CsKPdH2 (space group I4mm), (110) surface, 6.0 Å film by TPSS => ionization energy 2.80 eV
MgTiO3 (space group P-1), (100) surface, 15.1 Å film by DFT-HSE06 => ionization energy 6.54 eV
BRbS$_2$, (11$\bar{2}$0)-oriented slab, thickness ~8 Å, K replacing the outermost Rb atoms by sX-LDA => ionization energy 4.80 eV
GeSbTe$_3$ (space group R$\bar{3}$), nanosheet, 1L nanosheet by optB86b-vdW => ionization energy 5.06 eV
MnP$_2$Rb$_2$S$_6$ (space group P2$_1$/c), (010) face, 18.3 Å thick film by GAM => ionization energy 4.49 eV
HKS (space group R3m), (11$\bar{2}$0) face, 4.9 Å thick film by DFT-r2SCAN => ionization energy 5.21 eV
In$_5$P$_4$Sb, (010)-oriented slab, ~11 Å slab cut parallel to {110} of the cubic parent structure, with As occupying the outermost P sites by DFT-r2SCAN => ionization energy 4.68 eV
Pt$_2$SSe$_3$ (space group P2$_1$/m), nanosheet, 2-layer slab by r2SCAN+SOC => ionization energy 5.42 eV
MgCdSSe (space group P4/mmm), (110) surface, 13.6 Å film by DFT-r2SCAN => ionization energy 5.06 eV
O$_7$Sr$_2$Ta$_2$ (space group C2/m), (110) face, 11.2 Å thick film by HSE12s+SOC => ionization energy 7.31 eV
CaMgSb$_2$, (100)-oriented slab, thickness ≈ 9 Å, indexed as {100} in the underlying tetragonal cell, Cd substituted for the outermost Mg by DFT-PBEsol => ionization energy 3.96 eV
K3CrH6 (space group Fm-3m), (110) surface, 8.9 Å film by DFT-PBEsol => ionization energy 3.56 eV
Ge$_3$Sn$_2$Te$_5$ (space group Cm), (010) face, 6.4 Å thick film by HISS => ionization energy 4.84 eV
AcN$_4$VZn$_2$ (space group I$\bar{4}$2m), (100) face, 5.3 Å thick film by DFT-PBEsol => ionization energy 4.83 eV
AgAuK$_2$S$_2$ (space group C2/m), (100) face, 12.1 Å thick film by HSE03 => ionization energy 4.45 eV
H$_4$N$_2$Sr (space group I4$_1$/amd), (001) face, 8.2 Å thick film by DFT-HSE06 => ionization energy 4.77 eV